Compound & Symmetry & Method & Volume [Å³/atom] \\
\hline
NaMn2F7 & C2/c & DFT (PBE) & 15.1 \\
CsVWCl$_{7}$ & #131 & r²SCAN+rVV10 & 24.8 \\